Calculated properties

- TaLaP2 (space group R-3m, rhombohedral): HSE06 theoretical energy gap 0.0 eV